CdSnSbP [Cc]
functional: r2SCAN+rVV10
formation energy: -0.1 eV/atom

MnSeO₄·5H₂O [P1̄]
functional: r2SCAN+U+rVV10
electrons per atom (filled shells, Mn 3d): 5.1
band centre from the valence band top (filled shells, Mn 3d): -2.03 eV
electrons per atom (filled shells, H 1s): 0.4
band centre from the valence band top (filled shells, H 1s): -8.22 eV
electrons per atom (filled shells, Se 4p): 1.4
band centre from the valence band top (filled shells, Se 4p): -6.93 eV

GdSiTe₃ [R3̄]
functional: r2SCAN+rVV10
nearest neighbours (Si–Si): 2.31 Å
nearest neighbours (Si–Te): 2.52 Å
nearest neighbours (Gd–Te): 3.13 Å

CaNi₂As₂ [P4/nmm]
functional: r2SCAN
volume: 16 Å³/atom